{"formula": "the reaction N(CH3)3* → CH3N(CH2)CH3* + H* on Co(0001)", "xc": "optB88-vdW//rev-vdW-DF2", "remark": "not checked against measurements", "reaction energy with each species adsorbed separately [eV]": 0.03}
{"formula": "reaction AlH(iPr-amd)* → Al(iPr-amd)* + H* on Cu(111)", "case": "iPr-amd: N,N'-diisopropylacetamidinate", "xc": "r²SCAN+rVV10//rev-vdW-DF2", "remark": "this method puts whole depositions too far uphill", "reaction energy with each species adsorbed separately [eV]": -0.12}
{"formula": "the reaction CH3CCH* → CH3CC* + H* on Ni-terminated δ-Ni2Si(100) (axes b < a < c)", "xc": "RPBE//rev-vdW-DF2", "remark": "not checked against measurements", "reaction energy with each species adsorbed separately [eV]": 0.29}
{"formula": "the reaction H2* → 2 H* on Ir(111) precovered with 7.8 CH per nm²", "case": "1.03 nm² cell", "xc": "optB88-vdW//rev-vdW-DF2", "remark": "not checked against measurements", "reaction energy with each species adsorbed separately [eV]": -0.46}
{"formula": "dissociation of adsorbed CH2NC into adsorbed CHNC and H on the Co/Si-terminated CoSi(100) surface", "xc": "r²SCAN+rVV10//rev-vdW-DF2", "remark": "not checked against measurements; the slab's lower magnetic state isn't used", "reaction energy with each species adsorbed separately [eV]": 0.32}
{"formula": "reaction Sc(N(CH3)2)3* → Sc(CH3NCH2)(N(CH3)2)2* + H* on Al/Sc-terminated Al3Sc(111)", "xc": "optB88-vdW//rev-vdW-DF2", "remark": "this method puts whole depositions too far uphill", "reaction energy with each species adsorbed separately [eV]": 0.06}
{"formula": "the reaction Al(CH3CH(CH2)CH3)Br2* → Al(CH3CH(CH2)CH3)Br* + Br* on Al-terminated γ-TiAl(110)", "xc": "rev-vdW-DF2", "remark": "this method puts whole depositions too far uphill", "reaction energy with each species adsorbed separately [eV]": 0.11}
{"formula": "Si(110) slab with one H adsorbed on each Si atom of the top layer", "case": "reaction PCl3 → PCl2* + Cl* (opening one of the surface's Si-Si bonds), 1.25 nm² periodic slab model", "xc": "rev-vdW-DF2//r²SCAN+rVV10", "remark": "not checked against measurements", "reaction energy from the separated reactants to the adsorbed products, with the surface annealed [eV]": 0.20}
{"formula": "Ru (0001), bare", "case": "reaction Ru(acac)2(CO)2 → Ru(acac)2(CO)* + CO* (Ru(acac)2(CO)2 = bis(acetylacetonato)dicarbonylruthenium) at a full inhibitor layer of (dimethylamino)trimethylsilane (bound by SiMe3(NMe2) → SiC5H14N* + ½ H2; 1.9 per nm²), 1.57 nm² periodic slab model", "xc": "optB88-vdW//r²SCAN+rVV10", "remark": "not checked against measurements; the inhibitors move aside, over an unknown barrier", "ΔE, separated reactants → adsorbed products [eV]": -1.35}
{"formula": "decomposition of the SiF adsorbate to F and Si adatoms on rhodium (211)", "xc": "r²SCAN+rVV10//rev-vdW-DF2", "remark": "not checked against measurements; the slab's lower magnetic state isn't used", "reaction energy with each species adsorbed separately [eV]": 1.03}
{"formula": "otherwise hydrogen-terminated 4H-SiC(000-1) surface with steps one bilayer high", "case": "reaction C2H4(g) → C2H4* (addition to dangling bonds; one C atom bonds to each site) at an atom of a step's edge and the lower terrace's nearest (bare Si and bare C), 2.62 nm² simulation cell", "xc": "rev-vdW-DF2//r²SCAN+rVV10", "remark": "not checked against measurements", "reaction energy with the separated reactants as the zero of energy, to the product [eV]": -3.59}
{"formula": "a-C:H with a hydrogen content of 36 at.% (simulation cell C96H54)", "case": "reaction C=C + HF → C(F)-CH of one molecule with one C=C bond, average of 3 typical bonds", "xc": "rev-vdW-DF2 on r²SCAN+rVV10 geometries", "remark": "the same calculation in r2SCAN+rVV10 missed its lab check on reaction energies; the glass is a bond-switching model", "ΔEr with respect to the isolated gas molecule and the empty glass host (exothermic if < 0) [eV]": 0.26}
{"formula": "CHCHCHCH(CH)O* + O* → CHCHCHCH(C)O* + OH* step on the (111) surface of Mo", "xc": "optB88-vdW//rev-vdW-DF2", "remark": "not checked against measurements", "reaction energy with each species adsorbed separately [eV]": -0.07}
{"formula": "reaction Al(CH3CH(CH2)CH3)2Cl* → Al(CH3CH(CH2)CH3)Cl* + CH3CH(CH2)CH3* on Al-terminated θ-CuAl2(001)", "xc": "rev-vdW-DF2", "remark": "this method puts whole depositions too far uphill", "reaction energy with each species adsorbed separately [eV]": -0.10}
{"formula": "amorphous Si3N4 with 4.3 NH2 and 4.3 NH per nm²", "case": "reaction [C5H8O2]H* + RuO4 → [C5H8O2]ORuO2(OH)* at a full inhibitor layer of pivalic acid (bound by tBuCOOH + NH2* → C5H9O2* + NH3; 3.4 per nm²), 1.16 nm² cell", "xc": "rev-vdW-DF2//r²SCAN+rVV10", "remark": "not checked against measurements; its edge-sharing tetrahedra may be unusually reactive; one patch of a glass that a learned potential made; the slab has a lower form", "ΔE, separated reactants → adsorbed products [eV]": -0.70}
{"formula": "decomposition of the BH adsorbate to B and H adatoms on nickel (111)", "xc": "RPBE//rev-vdW-DF2", "remark": "not checked against measurements", "reaction energy with each species adsorbed separately [eV]": 0.51}
{"formula": "decomposition of SiBrI* into SiI* and Br* over Si/Ti-terminated TiSi2(131) in the C54 phase (lattice constants ordered a < b < c)", "xc": "RPBE//rev-vdW-DF2", "remark": "not checked against measurements; a bond is so stretched that an adsorbate may be little more than its pieces; the surface itself rearranges", "reaction energy with each species adsorbed separately [eV]": 0.19}
{"formula": "dissociation of adsorbed SiFN(CH3)2 into SiN(CH3)2* and F* on Si-terminated CoSi2(111)", "xc": "r²SCAN+rVV10//rev-vdW-DF2", "remark": "not checked against measurements", "reaction energy with each species adsorbed separately [eV]": 0.26}
{"formula": "amorphous Al2O3 with 7.2 OH per nm²", "case": "reaction O-H* + Mo(NMe2)4 → O-Mo(NMe2)3* + HNMe2 (Mo(NMe2)4 = tetrakis(dimethylamido)molybdenum) at a full inhibitor layer of bis(dimethylamino)dimethylsilane (bound by SiMe2(NMe2)2 + H* → SiC4H12N* + C2H7N; 1.8 per nm²), less one molecule per cell,, 1.11 nm² cell", "xc": "optB88-vdW//r²SCAN+rVV10", "remark": "not checked against measurements; its electronic state is in doubt; one patch of a glass that a learned potential made; the slab has a lower form", "ΔE_rxn (separated reactants → separated products) [eV]": -0.56}
{"formula": "reaction Al(Me-amd)Cl2* → Al(Me-amd)Cl* + Cl* on Al-terminated RuAl(100)", "case": "Me-amd: N,N'-dimethylacetamidinate", "xc": "optB88-vdW//rev-vdW-DF2", "remark": "this method puts whole depositions too far uphill", "reaction energy with each species adsorbed separately [eV]": 0.22}
{"formula": "the reaction AlH3(N(CH3)3)* → AlH3* + N(CH3)3* on Al/Co-terminated CoAl(110)", "xc": "rev-vdW-DF2", "remark": "this method puts whole depositions too far uphill", "reaction energy with each species adsorbed separately [eV]": 0.28}
{"formula": "hydroxylated m-ZrO2(-111) with 4.5 × 10¹⁴ bridging OH/cm²", "case": "reaction O-[C3H9Si]* + Zr(NMe2)4 → O-Zr(NMe2)3* + [C3H9Si]NMe2 (Zr(NMe2)4 = tetrakis(dimethylamido)zirconium) at a full inhibitor layer of (dimethylamino)trimethylsilane (bound by SiMe3(NMe2) + H* → SiC3H9* + C2H7N; 3.0 per nm²), less one molecule per cell,, 1.33 nm² periodic slab model", "xc": "r²SCAN+rVV10", "remark": "not checked against measurements", "ΔE, separated reactants → adsorbed products [eV]": -0.35, "ΔE_rxn (separated reactants → separated products) [eV]": -0.47}
{"formula": "dissociation of adsorbed CCHCHCHC into adsorbed CCHCHCC and H on the Al/Ir-terminated IrAl(110) surface", "xc": "optB88-vdW//rev-vdW-DF2", "remark": "not checked against measurements", "reaction energy with each species adsorbed separately [eV]": 0.66}
{"formula": "amorphous TiO2 with 4.1 OH per nm²", "case": "reaction RuCpEt(CO)2 → Ru(C5H5)Et(CO)* + CO (RuCpEt(CO)2 = dicarbonyl(cyclopentadienyl)(ethyl)ruthenium), 1.46 nm² cell", "xc": "r²SCAN+rVV10", "remark": "not checked against measurements; one patch of a glass that a learned potential made", "ΔE, separated reactants → adsorbed products [eV]": 0.86, "ΔE_rxn (separated reactants → separated products) [eV]": 1.16, "by-product desorption energy [eV]": 0.30}
{"formula": "HfO2 (amorphous)", "case": "reaction Hf-O + CH3OH → Hf-OCH3 + H-O of one molecule with one Hf-O bond, lowest located in a site search for this bond type", "xc": "PBE0-D3(BJ) on r²SCAN+rVV10 geometries", "remark": "the same calculation in r2SCAN+rVV10 missed its lab check on reaction energies; a learned potential made the glass; the search is unsure in glasses with a metal; the attacked bond doesn't fully break", "ΔEr with respect to the isolated gas molecule and the empty glass host (exothermic if < 0) [eV]": -0.39}
{"formula": "otherwise clean Ge(001)-(2×1) surface", "case": "reaction GeH2* → GeH* + H* (decomposition of an adsorbed fragment; the group's H moves to a surface Ge atom that is two bonds from its site) bridging the two atoms of one dimer (Ge and Ge), 2.56 nm² simulation cell", "xc": "r²SCAN+rVV10", "remark": "not checked against measurements", "reaction energy (negative = exothermic) [eV]": -0.12}
{"formula": "reaction Ni(acac)* → Ni(CH3C(O)CHC(CH2)O)* + H* on Ni/Si-terminated NiSi(010) (axes b < a < c)", "case": "acac: acetylacetonate", "xc": "optB88-vdW//rev-vdW-DF2", "remark": "this method puts whole depositions too far uphill", "reaction energy with each species adsorbed separately [eV]": -0.44}
{"formula": "surface reaction SiClOC(CH3)(CHC(CH3)(O))(ads) → SiOC(CH3)(CHC(CH3)(O))(ads) + Cl(ads) on PtSi(011) with Si termination (b < a < c setting)", "xc": "optB88-vdW//rev-vdW-DF2", "remark": "not checked against measurements", "reaction energy with each species adsorbed separately [eV]": 0.04}
{"formula": "bare W(110)", "case": "reaction MoCl5 → MoCl5* (between the inhibitors) at a full inhibitor layer of 1-hexene (bound by BuCHCH2 → C6H11* + ½ H2; 3.4 per nm²), 1.48 nm² cell", "xc": "r²SCAN+rVV10", "remark": "not checked against measurements; the inhibitors move aside, over an unknown barrier", "ΔE, separated reactants → adsorbed products [eV]": -3.64}